Calculations on PdAg2GaF6 in P-1 with r2SCAN yield a lattice constant a of 5.148 Å, a lattice constant b of 5.322 Å and a lattice constant c of 5.483 Å.
Calculations on a Ta_Sc center (13-fold site) in Sc5P4O in I4 (dopant: Ta, 20%) with r2SCAN yield a lattice constant a of 8.070 Å, a lattice constant c of 5.315 Å, a mean distance from the doped site to its nearest neighbour of 1.924 Å and a change in volume per atom of -1.444 %.
Calculations on a Cu_Ru center (site 2 of 5) in Ru5Ni3 in P3m1 (dopant: Cu, 20%) with PBEsol yield a lattice constant a of 2.626 Å, a lattice constant c of 16.38 Å, a mean distance from the doped site to its 12 nearest neighbours of 2.590 Å and a change in volume per atom of -1.542 %.
With PBEsol, we obtain for CaNb2O6 in C2/m a lattice constant a of 9.959 Å, a lattice constant b of 3.807 Å and a lattice constant c of 7.205 Å.
Calculations on a Te_Se center (next to 1 Au and 3 Ni) in AuNi5Se8 in I-4m2 (1 in every 16 substituted) with r2SCAN yield a lattice constant a of 7.194 Å, a lattice constant c of 10.18 Å, a mean distance from the doped site to its 4 nearest neighbours of 2.542 Å and a change in volume per atom of 1.458 %.
With r2SCAN, we obtain for CsRbOsO4 in I-4 a lattice constant a of 6.707 Å and a lattice constant c of 8.366 Å.
Calculations on a Ta_W center (site 2 of 2) in NbW2MoS8 in Pmm2 (1 in every 4 substituted) with rev-vdW-DF2 yield a lattice constant a of 3.233 Å, a lattice constant b of 12.16 Å, a lattice constant c of 5.602 Å, a mean distance from the doped site to its 6 nearest neighbours of 2.453 Å and a change in volume per atom of 1.179 %.
Calculations on a Rh_Zr center in La2Zr2O7 in Fd-3m (1 in every 8 substituted) with r2SCAN yield a lattice constant a of 10.78 Å, a mean distance from the doped site to its 6 nearest neighbours of 2.027 Å and a change in volume per atom of -1.073 %.
With r2SCAN, we obtain for a two-dimensional crystal of TiZrTaSe6 a lattice constant a of 6.283 Å and a height between the outermost atoms of 3.143 Å.
Calculations on a Sc_Hf center in HfGeO4 in P4/nbm (1 in every 8 substituted) with r2SCAN yield a lattice constant a of 5.113 Å, a lattice constant c of 4.689 Å, a mean distance from the doped site to its 8 nearest neighbours of 2.232 Å and a change in volume per atom of 0.259 %.
Calculations on Nb substituting for Cr in CrMnAl in I4mm (1 in 9) with r2SCAN yield a lattice constant a of 2.873 Å, a lattice constant c of 8.792 Å, a mean distance from the doped site to its 13 nearest neighbours of 2.672 Å and a change in volume per atom of 2.687 %.
Calculations on a Nb_Zr center (14-fold site) in MgZr6N in P-1 (1 in every 18 substituted) with r2SCAN yield a lattice constant a of 5.271 Å, a lattice constant b of 5.843 Å, a lattice constant c of 5.906 Å, a mean distance from the doped site to its nearest neighbour of 2.165 Å and a change in volume per atom of -0.929 %.
With r2SCAN, we obtain for a B_Ga center (site 1 of 2) in ordered Ga0.25Al0.75As in Cm (1 in every 4 substituted) a lattice constant a of 26.05 Å, a lattice constant b of 3.976 Å, a lattice constant c of 6.893 Å, a mean distance from the doped site to its 4 nearest neighbours of 2.190 Å and a change in volume per atom of -2.747 %.
Experiment gives Zr0.5Ti0.5O2 (orthorhombic, Pbcn) a density of 5.15 g/cm³ (theoretical density from unit cell). With HSE06, we obtain for ordered Zr0.5Ti0.5O2 in Pmma a lattice constant a of 6.697 Å, a lattice constant b of 3.113 Å, a lattice constant c of 13.32 Å, a density of 4.858 g/cm³, a mean distance to the nearest neighbour of 2.004 Å and a mean distance from Ti to its 6 nearest neighbours of 2.002 Å.
Calculations on a Ru_Cu center in CuPN2 in I-42d (dopant: Ru, 6.25%) with r2SCAN yield a lattice constant a of 4.476 Å, a lattice constant c of 7.683 Å, a mean distance from the doped site to its 4 nearest neighbours of 2.143 Å and a change in volume per atom of 0.547 %.
Calculations on a Zr_Bi center (6-fold site) in laitakarite (Bi4Se3) (1 in every 16 substituted) with r²SCAN+D3(BJ) yield a lattice constant a of 4.274 Å, a lattice constant c of 40.45 Å, a mean distance from the doped site to its 6 nearest neighbours of 2.748 Å and a change in volume per atom of -0.422 %.